Calculated properties

Formula	System	Theory	Remark	C_Q(¹⁷O) [MHz]
InGaZnO4 (amorphous)	O atom (bonded to 1 In, 2 Ga and 1 Zn at 1.88 to 2.14 Å), pristine, quenched model 8	HSE06 on r²SCAN geometries	such values missed their lab check; a learned potential made the glass	-2.00